Calculated properties

| Crystal | System | Theory | Remark | net Ir gain per ALD cycle at a substrate temperature of 100 °C [atoms/nm²] |
|---|---|---|---|---|
| Ir(hfac)(CO)2/H2O thermal ALD process for Ir on Ir(211) | doses: 10 Pa for 2 s then 100 Pa for 10 s, with 5 s purges, hfac: hexafluoroacetylacetonate | a mean-field microkinetic model on optB88-vdW//rev-vdW-DF2 (worse than guessing on published processes) | this model missed its lab check; every site acts as a step edge in the model; the precursor already loosens a ligand as it lands; the model has no sink for the precursor's carbon, so any that stays limits growth; no growth of Ir, with solid C favoured; that may be false, as this functional puts deposition too far uphill | 0.00 |